First-principles data

At the RPBE level, Pd at the Σ17 (530)/[001] STGB of body-centered cubic Mo (solute coverage of one atom per 0.87 nm²) (remark: only its sign in r2SCAN was checked against measurements) shows a Rice-Wang change in work of separation per solute atom, solute at its most stable site on either fracture surface (negative if embrittling) of -0.88 eV.

According to RPBE ΔSCF on r2SCAN+rVV10 geometries, an F atom (bonded to 2 W of the surface; one of 2 alike) of reacted hexafluorobutadiene (split into 3 × F (on W) and C4F3 (on W)) on adsorbate-free W (110) facet (surface coverage 0.88 nm⁻²) (remark: not checked against measurements; other products may be lower) has a core-level F 1s binding-energy shift (relative to F bonded to C in gaseous C4F6, a weighted mean over 6 such atoms, after adding the adsorbate-free surface's work function) of -5.18 eV.

According to DFT-HSE06, the ruthenium interstitial in BiSbTe3 (space group P2/m, no. 10) (alloy with ordered site occupancies) (remark: an unsure finite-size correction; a lower state may be missing; spin-orbit coupling matters here, and is left out; a less sure level; less sure for a partly filled d or f shell; a charge may not be stable; this method missed its lab check) has a (+2/+1) level relative to the valence band maximum of 0.40 eV, a (+2/+1) level's depth below the conduction band minimum of 0.24 eV, a (+1/0) level relative to the valence band maximum of 0.46 eV, a (+1/0) level's depth below the conduction band minimum of 0.18 eV, a (0/−2) level relative to the valence band maximum of 0.50 eV and a (0/−2) level's depth below the conduction band minimum of 0.14 eV.

According to rev-vdW-DF2 with HSE06 band edges, a substitutional iron impurity at the silicon site in Si2CN4 (space group Aea2, no. 41) (each chemical potential set to the energy per atom of the pure element) (remark: not checked against measurements) has a defect formation energy E^f for a mid-gap Fermi level of 3.82 eV and a defect charge state q (E_F at midgap) of -1 e.

According to DD-PBE0 on HSE06 geometries, a substitutional zirconium impurity at the hafnium site complexed with a substitutional silicon impurity at the hafnium site in HfO2 (space group Pca21, no. 29) (charge +1, spin 1/2, about C1 symmetry, nucleus: O with 1 Si at 1.78 Å, 1 Hf at 2.48 Å and 1 Zr at 2.71 Å, with the most spin) (remark: the electron may be partly the host's own) has an isotropic ¹⁷O HFCC of -47.2 MHz, an anisotropic ¹⁷O hyperfine coupling constant b (A∥ = a + 2b) of -109 MHz, a nuclear quadrupole coupling constant of ¹⁷O of -10.5 MHz and a spin density integrated over the atom's Voronoi cell of 0.698 electrons.

At the RPBE on r2SCAN geometries level, a substitutional ruthenium impurity at the nitrogen site in TaN (space group P-62m, no. 189) (rich limits from the elemental reference phases or the onset of spontaneous vacancy formation, neglecting secondary compound phases) (remark: not checked against measurements; may not be converged with the cell's size) shows a Ru impurity formation energy in the Ta-rich limit, referenced to bulk Ru of 4.96 eV and a Ru impurity formation energy in the N-rich limit, referenced to bulk Ru of 6.92 eV.

According to HSE06-D3(BJ)//r2SCAN+rVV10, the reaction O-H* + O-SiCl3* → (O)2SiCl2* + HCl (later ligand exchange; following O-H* + SiCl4 → O-SiCl3* + HCl; the grafted Si is bonded to one O of the surface) on hydroxylated α-cristobalite SiO2(101) with 4.9 single silanols per nm² (slab model with a 1.63 nm² lateral cell) (remark: r2SCAN+rVV10 missed its lab check on barriers) has an activation energy of 1.50 eV and an E_a,rev (from adsorbed products) of 1.52 eV.

At the r2SCAN with a full core hole level, an O atom (neighbours Ga at 1.86 Å (which has 4 O), Ga at 2.06 Å (6 O), In at 2.20 Å (5 O), In at 2.23 Å (5 O)) in amorphous In-Ga-Zn-O (In:Ga:Zn = 2:3:1) (pristine, quenched model 4, 1 eV broadening, energies calibrated against the measured ZnO peak) (remark: not checked against measurements; a learned potential made the glass) shows an O K-edge XANES peak height (absolute cross section, peak 1 of 2) of 1.30 Mb and an O K-edge XANES peak height (absolute cross section, 2nd of 2 peaks) of 0.79 Mb.

According to PBEsol on r2SCAN geometries, the recoil ejection of ZnCl from the surface of wz-ZnO(10-10) surface, modified from bare by replacing O with 2 Cl (0.7 nm⁻²) (kick along the outward surface normal applied to ZnCl as a unit, bridging ligands included, 2 Zn-O, 1 Zn-Cl and 1 Cl-Zn surface bonds, Zn 1.71 Å beneath the topmost atom, 1.34 nm² supercell, T = 0 K) (remark: not checked against measurements) has an energy to remove a neutral ZnCl fragment to infinity without any relaxation of 5.72 eV.

At the r2SCAN+rVV10//rev-vdW-DF2 level, the decomposition of surface-bound RhCl3 to surface-bound RhCl2 and Cl on Rh(111) with 7.9 coadsorbed NH per nm² (slab area 1.01 × 10⁻¹⁴ cm² per cell) (remark: the same calculation in rev-vdW-DF2 missed its lab check on clean surfaces' barriers; the layer rearranges into a higher form than its reference, and a lower one may exist; the slab's lower magnetic state isn't used) shows a forward activation barrier from the adsorbed reactant of 0.37 eV and a TS energy vs. gas-phase reactant of -3.67 eV.

At the optB88-vdW on rev-vdW-DF2 geometries level, an ordered monolayer of the carboxylic acid C13H26O2 (R-COOH → RCOO* + ½ H2, R = dodecyl) on bare TiC(100) surface (2-molecule cell, 4.29 molecules/nm²) (remark: this kind of calculation missed its lab check; such changes were mostly too negative; noisy by about 0.05 eV) shows a work function shift ΔΦ on coating of -0.47 eV.

According to DFT-r2SCAN, an O atom (bonded to 2 In and 2 Zn; 2.39 Å from the defect) at interstitial H (charge -1; as H on metal; nearest metals In at 1.8 Å, Zn at 2.4 Å, Zn at 2.5 Å, In at 2.8 Å and Zn at 3.0 Å) in amorphous In-Ga-Zn-O (In:Ga:Zn = 2:1:3) (remark: not checked against measurements; a learned potential made the glass; usually not the lowest form at this charge; without the cell's charged background, about 0.2 eV higher per unit of positive charge; with the core hole its sign may differ) has an initial-state O 1s core-level binding energy shift relative to the O average in the defect-free film of 0.09 eV and an initial-state contribution to the O 1s binding energy shift, referenced to the same atom with no defect present of -0.13 eV.

At the transition-state theory on rev-vdW-DF2//r2SCAN+rVV10 level, the reaction O-H* + (O)2SiCl2* → (O)3SiCl* + HCl (later ligand exchange; following O-H* + SiCl4 → O-SiCl3* + HCl and then O-H* + O-SiCl3* → (O)2SiCl2* + HCl; the grafted Si is bonded to two O of the surface) on hydroxylated α-Al2O3(0001) with 15.3 bridging OH per nm² (simulation box cross-sectional area: 1.37 nm2) (remark: r2SCAN+rVV10 missed its lab check on barriers; the products lie above the transition state) shows a log₁₀(k/s⁻¹) for barrier crossing at 100 °C of 7.8, a log₁₀(k/s⁻¹) for barrier crossing at 200 °C of 8.8, a log₁₀(k/s⁻¹) for barrier crossing at 300 °C of 9.5 and a log₁₀(k/s⁻¹) for barrier crossing at 400 °C of 9.9.

At the DFT-HSE06 level, a substitutional molybdenum impurity at the gallium site in wurtzite GaN (charge +2, spin 1/2, about Cs symmetry, nucleus: N with 1 Mo at 1.93 Å and 3 Ga at 2.03 Å, 1.93 Å from the atom with the most spin) shows an atomic p spin population ρ_p (PAW sphere) of 0.012 electrons.

At the r2SCAN+rVV10 level, the removal of one surface atom as GaO(g) on clean GaAs(110) surface after uptake of 2.2 O atoms/nm² (periodic surface cell, 1.35 nm² in area) (remark: not checked against measurements; a rebuilt layer, which a real surface needn't reach; an upper bound) shows a lowest removal energy found among the sites, with any ligands supplied by the surface of 6.30 eV.

According to DFT-PBEsol, the band of the Si-N stretch of NH2 bonded to Hf and Si (mixed with the motion of the slab's own bonds; 5 modes per cell) at the reacting site before the step N-HfCl3* + NH3 → N-HfCl2(NH2)* + HCl (earlier: HfCl4 binds at N-H and loses Cl as HCl) on β-Si3N4(0001) with NH2 and NH coverages of 6.0 and 6.0 nm⁻² (computational cell 1.5 nm² in area) (remark: such values missed their lab check in r2SCAN+rVV10) has an intensity-weighted mean harmonic frequency of 784 cm⁻¹.